the asymmetric 38.8° grain boundary (-8 -11 10)/(16 -5 -2) (Σ95) in fcc Cu by RPBE (remark: not checked against measurements; sensitive to the k-points) → excess energy of the grain boundary per unit area 0.86 J m⁻²
asymmetric 40.5° grain boundary (5 -14 3)/(-5 -13 6) (Σ23) in fluorite CoSi2 by r2SCAN (remark: not checked against measurements; a lower structure may exist; may depend on the cell's size) → excess energy of the grain boundary per unit area 1.44 J m⁻²
Σ27 (115)[1-10] symmetric tilt grain boundary in rock-salt TaC by r2SCAN (remark: not checked against measurements) → excess energy of the grain boundary per unit area 2.093 J m⁻², ΔV/A 0.52 angstrom
Σ43 (335)[1-10] symmetric tilt grain boundary in CsCl-type NiAl by RPBE (remark: not checked against measurements; a lower structure may exist; may depend on the cell's size) → excess energy of the grain boundary per unit area 0.806 J m⁻²